- hexagonal EuHg3 in P63/mmc, #194: PET-OMat-S (machine-learned potential) (remark: not the ground state; without LO-TO splitting) highest Γ-point phonon frequency 95 1/cm
- orthorhombic TaPt in Pmma, #51: DFT (PBEsol) (remark: without LO-TO splitting) highest Γ-point phonon frequency 180 1/cm